First-principles data

BaInGa3 [I-4m2, tetragonal], ε_biax = +3% in the (001) plane; r²SCAN; lattice constant a 4.819 Å; c 10.80 Å; mass density 6.108 g/cm³; average nearest-neighbor distance ⟨dNN⟩ 2.866 Å; min. In–1NN distance 2.798 Å; maximum first-shell bond length around indium 2.798 Å
SrCa4CdSe6 [C2/m, monoclinic]; PET-OMAD-S (machine-learned potential) (remark: without LO-TO splitting); highest-frequency Γ mode without LO–TO splitting 227 cm-1